Simulation summary

[TASK] Ge dangling bond (backed by two Si and one Ge) with N in place of the Ge near the interface of SiO2 on relaxed Si0.25Ge0.75(001), distance from interface 1 into the Si₀.₂₅Ge₀.₇₅: 0.9 Å (remark: one site in one model; shallow levels aren't counted): energetically favoured charge state with EF at the top of the Si₀.₂₅Ge₀.₇₅ valence band = 0.00 e, q(EF = E_CBM), Si₀.₂₅Ge₀.₇₅ = -2 e
[rev-vdW-DF2] the reaction Ta(CH3O)4(NH2)* → Ta(CH3O)4* + NH2* on N-terminated ε-TaN(10-11): Ta-N separation at the saddle point for the dissociating bond = 3.02 Å, magnitude of the TS imaginary frequency with the slab atoms held fixed = 206 1/cm, net Bader charge of the adsorbate at the transition state = -0.76 e, ZPE(TS) − ZPE(reactant state) = -0.06 eV
[PBE0-D3(BJ)//ωB97X-D3(BJ)] product complex of the gas-phase ligand exchange Zr(N(CH3)2)4 + AlH3 → ZrH(N(CH3)2)3 + AlH2(N(CH3)2), total electron spin 0 (remark: not checked against measurements): enthalpy change from the free reactants at 298 K = -172.9 kJ mol⁻¹
[r2SCAN meta-GGA] AlN (P63mc), cleavage through a sheet of interstitial Fe in the (10-10) plane, wurtzite structure, 1.62 Fe per nm² or 1 per 4 primitive cells of the plane, neutral cell, cut between atomic planes 1.79 Å apart, with Al and N outermost on both sides: largest site magnetic moment with the two halves moved rigidly far apart = 3.07 μB
[ωB97M-V/SMD//B3LYP-D4] the aqueous cleavage of the In-As bond of InCl2(H2O)-AsH2 (a cluster model of InAs) by acid hydrolysis with H3O⁺, 3 further explicit waters, etchant at 1 mol/L, hydrolysis (remark: this method missed its lab check; the metal has fewer neighbors than in many solids, so may react far more easily than its film; the metal may hold too few waters; ωB97M-V's barriers on metals are below measured ones): gas-phase electronic contribution to ΔG‡ at 25 °C = -4.3 kJ mol⁻¹, continuum solvation contribution to the Gibbs energy of activation at 25 °C = 18.2 kJ mol⁻¹, zero-point vibrational energy (ZPVE) contribution to the Gibbs energy of activation at 25 °C = -1.1 kJ mol⁻¹, thermal enthalpy contribution to ΔG‡ at 25 °C = -3.0 kJ mol⁻¹
[r²SCAN ΔSCF on r²SCAN+rVV10 geometries] TiN(111), with a full layer of NH in the places of the next N, Br atom (bonded to Hf; accepting an H bond from N; one of 4 alike) of intact adsorbed HfBr4, coverage 1.08 per nm² (remark: its lab check passed, but had no case like this; an idealized termination): Br 3d5/2 binding energy (referenced to the Fermi level, calibrated to one measured line) = 68.22 eV
[HSE06 hybrid DFT] interstitial O near the interface of Al2O3 on Si(001), 1.9 Å into the Si from interface 2, the lower (001) face of Si against Al2O3, bonded to 2 Si at charge 0, bonded to 2 Si at charge -2 (remark: one site in one model; its rebonding leaves an atom further out short of a bond; its depth differs with its charge): net magnetic moment (spin only) in charge state -1 = 1 μB, d_min of the O atom (bond to Si, q = -1) = 1.630 Å, IAO-based partial atomic charge on O at total charge -1 = -0.91 e, maximum Hirshfeld spin moment on a single atom (Si), charge state -1 = 0.42 μB
[rev-vdW-DF2] cyclo-CH(SiI₃)CHCHCHCH adsorbed on the Si/Ti-terminated Ti₅Si₃(0001) surface (remark: the program warned about an electronic state; some starts fell apart, so it may be short-lived): ΔZPVE on adsorption = -0.05 eV, net Bader charge of the adsorbate = -1.18 e, ΔΦ upon adsorption (1 adsorbate per 1.44 nm²) = -0.27 eV, largest harmonic frequency of the adsorbed species = 3112 1/cm